* MnCoPd<sub>3</sub>Pt<sub>3</sub> (#25): PBEsol magnetic moment 0.96 μB per atom
* ordered Mg<sub>0.5</sub>Cd<sub>0.5</sub>Te (#160), (0001) plane strained biaxially by -3%, remaining dimensions unchanged: PBEsol (remark: without LO-TO splitting) highest zone-center phonon 273 cm⁻¹
* Fe<sub>2</sub>Ge (#194): PBEsol magnetic moment 1.15 μB per atom
* PtNiGe (Pm): PET-OMat-S (machine-learned potential) (remark: without LO-TO splitting) highest zone-center phonon 294 cm⁻¹
* ordered GeS<sub>0.25</sub>Se<sub>0.5</sub>Te<sub>0.25</sub> (#6), uniaxially strained by +2% along [100]: rev-vdW-DF2 energy relative to the unstrained cell 0.555 meV/atom, uniaxial stress, positive in tension 0.375 GPa
* Mg<sub>2</sub>CdZn<sub>3</sub>O<sub>6</sub> (#47), ε<sub>biax</sub> = -1.6% in the (001) plane: r2SCAN lattice constant a 3.006 Å, lattice constant b 4.316 Å, lattice constant c 9.324 Å, density 6.222 g/cm³, mean distance to the nearest neighbour 2.103 Å, shortest distance from O to its first shell of neighbours 2.072 Å
* hexagonal Mg<sub>2</sub>Ni, ε<sub>biax</sub> = +2.4% in the (10-10) plane: PBEsol lattice constant c 13.37 Å, density 3.465 g/cm³, mean distance to the nearest neighbour 2.631 Å, shortest distance from Ni to its first shell of neighbours 2.556 Å, longest distance from Ni to its first shell of neighbours 2.721 Å, strain normal to the (10-10) plane -1.650 %; vs measured: unstrained Mg2Ni (Mg2Ni type, P6222): density 3.46 g/cm³; unstrained Mg2Ni (hexagonal, P6222): a = 5.19, c = 13.22 Å
* In<sub>2</sub>Ga<sub>3</sub>AlN<sub>6</sub> (#156): r2SCANh calculated smallest direct gap 1.475 eV